1. Ta4GaTe4Se4 in F-43m, cubic, lead atom occupying a gallium lattice site (Pb_Ga), sublattice concentration 1/4: PBEsol substitution energy 1.9 eV
2. CsKMoOF5 in Imm2, orthorhombic: r²SCAN (remark: doubtful) mean electron effective mass 6.39 electron masses
3. Ta10W intermetallic in C2/m, monoclinic, (001)-oriented surface, 12.3 Å thick film: LDA work function 3.8 eV
4. Ag2H2F5 in Immm, orthorhombic, (010)-oriented surface, 7.2 Å thick film: HSE03 density of states within about 0.2 eV of the Fermi level 0.314 states/eV per atom